Computed values

| Compound | Space group | System | Method | Remark | Result |
|---|---|---|---|---|---|
| trigonal Zr4N | P-3m1, trigonal | - | DFT-r2SCAN | - | theoretical density 6.56 g/cm3; ΔE vs. competing phases 55 meV per atom; cohesive energy Ec 6.28 eV per atom; density of states at the Fermi level 0.92 per eV per atom |
| (10-10)-oriented hexagonal Al2Ag3Rb surface | P6/mmm, hexagonal | - | DFT-r2SCAN | perhaps lowered by a distortion | γ_surf 0.54 J/m² |
| tetragonal LiGeBO4 | I-4, tetragonal | - | Boltzmann equation in the hybrid HSE06 | - | off-diagonal fraction κOD/κL at room temperature from phonon Boltzmann transport at the HSE06 level 0.66 %; ratio of κL along the most conductive direction to that along the least conductive at room temperature (Boltzmann transport, HSE06) 1.01; min. principal κL (300 K, BTE, HSE06) 20.24 W m⁻¹ K⁻¹; HSE06-BTE average phonon linewidth normalized by frequency at room temperature 0.89 %; orientation-averaged phonon thermal conductivity at room temperature calculated with the HSE06 hybrid functional 20.28 W m⁻¹ K⁻¹ |
| Ca6HfO8 | Fm-3m | - | DFT-HSE06 | - | lattice contribution to the thermal conductivity at room temperature, maximum over all directions (Boltzmann transport, HSE06) 6.86 W m⁻¹ K⁻¹ |
| hexagonal PbTl3 | P63/mmc, hexagonal | - | DFT-r2SCAN | - | theoretical density 11.17 g/cm3; ΔE vs. competing phases 17 meV per atom; cohesive energy Ec 2.25 eV per atom; density of states at the Fermi level 0.53 per eV per atom |
| orthorhombic Ti4FeMgO10 | Amm2, orthorhombic | - | Boltzmann equation in r2SCAN+U | - | κC/(κP + κC) at room temperature (r2SCAN+U phonon BTE) 9.79 %; mean relative phonon linewidth at room temperature (BTE, r2SCAN+U) 2.99 % |
| Na2CuAs | Cmcm | (110) surface | r2SCAN+rVV10 | - | γ_surf 0.59 J/m² |
| thorite (thorium silicate) | - | - | DD-r2SCANH with spin-orbit coupling | - | calculated energy band gap 8.44 eV |